DFT results

Crystal & Space group & System & Method & Remark & Result & experiment \\
\hline
Rb2LiCoCl6 & P-3m1 & (11-20) surface, 6.8 Å film & vdW-DF3-opt2 & - & electron affinity 4.62 eV & - \\
YP5 & P21/m & Sr substituting for Y, 1 in 6 & r2SCAN+SOC & - & substitution energy 1.33 eV & - \\
SbAsN2O2 & No. 1 & - & DFT-LDA & doubtful: it relaxed to a cell whose proportions differ from the given one's by over 8% & hole mass (harmonic mean over directions) 1.924 m_e & - \\
Ti2VCN2 & I4mm & neutral N vacancy (next to 5 Ti and 1 V), 30-atom cell & HSE & - & density of states within about 0.4 eV of the Fermi level 0.320 states/eV per atom & - \\
YbZnSn & P63mc & (10-10) surface, 11.9 Å film & HSE & - & work function 4.38 eV & - \\
SnTaHfS6 & No. 156 & Se at the S position (Se_S) (site 3 of 6), 1/24 substitution & rVV10 & - & density of states within about 0.4 eV of the Fermi level 0.259 states/eV per atom & - \\
MoWNbS6 & No. 156 & Ta at the Nb position (Ta_Nb), 1/4 substitution & optB88-vdW & doubtful: the cells may differ in a second way, such as a distortion that only some of them made, so their differences needn't come from the stated change & density of states within about 0.4 eV of the Fermi level 0.249 states/eV per atom & - \\
Ga3In3P4As2 & No. 25 & neutral P antisite on the In site (P_In) (next to 2 As and 2 P), cell size N_atoms = 24 & HSEsol & - & computed widest gap near the Fermi level 0.707 eV; computed gap between filled and empty levels 0.707 eV & - \\
Ag4SiO4 (silver orthosilicate) & No. 86 & (001) slab, slab thickness = 9.3 Å & HSE & - & computed smallest direct gap 1.481 eV & - \\
Mg4Au3As & R-3m & - & HSE & - & density of states within about 0.4 eV of the Fermi level 0.242 states/eV per atom & - \\
PtSn3S5Se3 & No. 6 & P at the S position (P_S) (site 1 of 5), 1/10 substitution & r2SCAN+D3(BJ) & - & lattice constant a 6.431 Å; lattice constant b 3.729 Å; lattice constant c 11.44 Å; mean distance from the doped site to its 3 nearest neighbours 2.577 Å; change in volume per atom -1.957 % & - \\
VHfCr2N4 & No. 160 & - & r²SCAN & - & lattice constant a 3.047 Å; lattice constant c 29.18 Å; density 8.268 g/cm³; mean distance to the nearest neighbour 2.108 Å; shortest distance between two atoms 2.088 Å & - \\
Al4Zr8CN3 & No. 164 & Pb at the Al position (Pb_Al) (site 2 of 2), 1/12 substitution & rev-vdW-DF2 & - & density of states within about 0.4 eV of the Fermi level 0.382 states/eV per atom & - \\
Al12Co & No. 204 & - & r²SCAN & - & lattice constant a 7.416 Å; density 3.116 g/cm³; mean distance to the nearest neighbour 2.656 Å; shortest distance between two atoms 2.656 Å & - \\
Sn2NbTaS4Se4 & No. 2 & - & vdW-DF2 & - & density of states within about 0.4 eV of the Fermi level 0.366 states/eV per atom & - \\
PbLa2O5 & No. 55 & - & DFT-LDA & - & computed band gap 1.04 eV & - \\
In4AlAs4Bi & No. 8 & - & PET-MAD-S 1.6+D3(BJ) (machine-learned potential) & - & volume 28.7 Å³/atom & - \\
ordered Sn0.25Si0.25Ge0.5 & No. 6 & neutral Ge vacancy defect (Vac_Ge) (next to 2 Si and 2 Sn), cell size N_atoms = 32 & GGA-PBEsol & - & computed gap between filled and empty levels 0.000 eV & - \\
PtNiCo12Rh2 & No. 139 & - & GGA-PBEsol & - & volume 11.2 Å³/atom & - \\
Ni4Sc8ZnLi3 & No. 139 & - & r²SCAN & - & energy of formation -0.25 eV/atom & - \\
Al5GaInP7 & No. 160 & neutral P antisite on the Al site (P_Al) (site 3 of 5), pure-element reservoirs, 42-atom supercell & GGA-PBEsol & - & defect formation energy 2.82 eV & - \\
beta-strontium carbodiimide & No. 166 & (11-20) slab, slab thickness = 5.9 Å & HSE & - & ionization energy 4.30 eV & - \\
Ta2Ru5Al3 & P-1 & - & r²SCAN & - & lattice constant a 4.327 Å; lattice constant b 5.277 Å; lattice constant c 6.852 Å & - \\
Y2Sc2GaN5 & R3m & neutral Sc vacancy (site 2 of 2), 30-atom cell, from the pure elements & GGA-PBEsol & - & defect formation energy 9.83 eV & - \\
AlGa2InS6 & No. 15 & (001) slab, slab thickness = 6.2 Å & r²SCAN & - & surface energy 0.38 J/m2 & - \\
Cu2SiSe2S & No. 36 & - & GGA-PBEsol & - & energy of formation -0.33 eV/atom & - \\
TaAlSi & P3212 & (0001) surface, 6.7 Å film & WC & doubtful: it includes the strain energy of another functional's geometry & surface energy 2.21 J/m2 & - \\
ordered Rb0.5Li0.5Br & No. 129 & (001) slab, slab thickness = 9.6 Å & HISS & - & computed band gap 5.50 eV & - \\
W3TaSe8 & No. 44 & As at the Se position (As_Se) (site 4 of 4), 1/16 substitution & rVV10 & - & density of states within about 0.4 eV of the Fermi level 0.339 states/eV per atom & - \\
SrZrO3 (strontium zirconium trioxide) & No. 62 & Bi at the Sr position (Bi_Sr), 1/8 substitution & r²SCAN & doubtful: the result may have an error that comes from the set-up or the analysis & largest spin moment on one atom 0.185 μB & - \\
ZrInTe & I4/mmm & (100) surface, 8.0 Å film & r²SCAN & doubtful & density of states within about 0.2 eV of the Fermi level 0.654 states/eV per atom & - \\
chalcopyrite zinc germanium diarsenide & No. 122 & - & r²SCAN & - & lattice constant a 5.672 Å; lattice constant c 11.20 Å & a = 5.672, c = 11.153 Å (chalcopyrite, 298 K) \\